Simulation summary

| Compound | System | Functional | Remark | Reflected He kinetic energy [eV] | Reflected He energy as a percentage of its incident energy [%] |
|---|---|---|---|---|---|
| clean W(100) surface | one impact of a neutral 25 eV He atom, incident along the normal, on a line that passes 1.46 Å from W at the top and 1.59 Å from W at the top, slab at 0 K | RPBE molecular dynamics | not checked against measurements; the slab relaxed to another structure in this functional; one trajectory, not a mean | 17.23 | 68.9 |